Calculated properties

beta-NaFeO2-type LiGaS2 was studied in PBEsol, where its enthalpy of formation equals -1.04 eV/atom.
Within rev-vdW-DF2, a sheet of SnBiSbTe4 (space group P21/m) (1 layer) is found to have a nearest-neighbor distance averaged over all atoms of 3.062 angstrom, a z_max − z_min of the atomic positions of 11.27 angstrom, a lattice parameter along the a axis of 4.374 angstrom and a lattice parameter b of 7.588 angstrom.
The (1 1 0) surface of α′-CoFe (8.0 Å film) was studied in PBE, where its nearest-neighbor distance averaged over all atoms equals 2.425 angstrom, its slab thickness between the outermost nuclei equals 6.101 angstrom and its separation of the closest pair of atoms equals 2.378 angstrom.
The (1 1 0) surface of InAlSb2 (space group I-42d) (4.5 Å film) was studied in PBEsol, where its surface energy equals 0.46 J m-2.